We ran r2SCAN+rVV10 with HSE06 band edges on Pd3P2S8(0001) grown on BiPO4(0001) and found that its E_v(Pd3P2S8) - E_v(BiPO4) is 0.469 eV and its E_c(Pd3P2S8) - E_c(BiPO4) is -2.09 eV. We ran r2SCAN on the a-ZrO2/BaNb interface (remark: a learned potential made the glass; this method failed a lab check: effective work function on HfO₂) and found that its effective work function is 3.54 eV. We ran r2SCAN+rVV10 on CaGa4O7(100) deposited on PdSe2(001) and found that its interface separation energy is 0.599 J/m^2, its shortest interatomic distance across the interface is 2.34 Å and its interfacial dipole is 1.14 eV. When TbNiSb(100) deposited on BaSnO3(100) is calculated with r2SCAN+rVV10, the interface separation energy is 1.91 J/m^2, the shortest interatomic distance across the interface is 1.89 Å and the interfacial dipole is 0.498 eV.